DFT results

r²SCAN predicts that CsK2As in Fm-3m has a bulk modulus B_0 of 16 GPa.
r²SCAN predicts that tetragonal La2Sc3Ni5 in P4/nmm has a volume of 18 A^3/atom.
r2SCAN+U gives triclinic Ni2WO5 in P-1 a theoretical density of 7.53 g cm⁻³ and an E_hull (compound itself excluded from the hull) of 47 meV atom⁻¹.
r²SCAN gives rhombohedral Ti4CrMnInAl(10-14) surface in R3m a surface energy σ of 1.9 J/m^2.
r2SCANh gives SrFe4O7 in P-31c a magnetic moment of 0.0 μB per atom.
r²SCAN gives antifluorite Rh2P a theoretical density of 9.42 g cm⁻³, an E_hull (compound itself excluded from the hull) of -214 meV atom⁻¹, a crystal binding energy relative to isolated atoms of 5.60 eV per atom and a total DOS at the Fermi energy of 0.30 per eV per atom. In experiments on Rh2P (Fm-3m), the density is 9.13 g/cm³ (cubic).
r²SCAN predicts that tetragonal Nb5Si3H in I4/mcm has a theoretical density of 7.00 g cm⁻³, a crystal binding energy relative to isolated atoms of 6.09 eV per atom and a total DOS at the Fermi energy of 0.426 per eV per atom.
r²SCAN gives trigonal Sc3O4 in P321 a ΔH_f of -3.6 eV per atom.
r²SCAN predicts that orthorhombic SrMgGe in Pnma has a theoretical density of 3.96 g cm⁻³ and a crystal binding energy relative to isolated atoms of 3.09 eV per atom.
r2SCAN+U gives CoGaGeO5 in Pnnm a theoretical density of 5.01 g cm⁻³.
r²SCAN gives monoclinic LaMnN2 in C2 (remark: the crystal is unstable) a reaction energy for N2 evolution of 2.60 eV per molecule.
r²SCAN gives orthorhombic Sc2WN4 in Fmm2 a volume of 12 A^3/atom.